First-principles data

amorphous HfO2 on amorphous In2O3, interstitial H (charge +1; 1.0 Å into the amorphous In2O3 from the interface; nearest its centre are H at 0.0 Å, O at 1.0 Å and O at 1.6 Å) in a stack by PBEsol on HSE06 geometries (remark: atoms' shifts narrowly missed their lab check; one small model of the interface) -> defect-induced In 3d core-level binding-energy shift without final-state effects, for an individual atom 2.8 Å from the defect centre 0.11 eV, defect-induced Hf 4f core-level binding-energy shift without final-state effects, for an individual atom 3.0 Å from the defect centre 0.31 eV, initial-state O 1s BE shift due to the defect for the atom with the lower of 2 distinct values 3.1 Å from its center 0.13 eV, defect-induced O 1s core-level binding energy shift (initial-state approximation, single atom at 3.1 Å from the defect centre, higher-valued of 2 groups there) 0.31 eV, defect-induced O 1s core-level binding-energy shift without final-state effects, for an individual atom 3.2 Å from the defect centre 0.32 eV, defect-induced O 1s core-level binding energy shift (initial-state approximation, single atom at 3.3 Å from the defect centre, 3rd highest in value of 3 groups there) 0.12 eV